Computed values

r2SCAN+SOC gives HfZrZnN (No. 12) (remark: doubtful: it includes the strain energy of another functional's geometry) a mixing energy relative to Hf$_2$ZnN and Zr$_2$ZnN in the R$\bar{3}$m structure of -14.45 meV atom⁻¹.